Formula  Symmetry  Theory  VB1–VB2 splitting [eV]
orthorhombic YAgHfS<sub>4</sub>  Imma  r²SCAN  0.09
Cs2SnI4  I4/mmm  r2SCAN+rVV10  1.66